With r2SCAN, we obtain for CaLaPd2Sb (No. 44) an average volume per atom of 23.5 Å3/atom.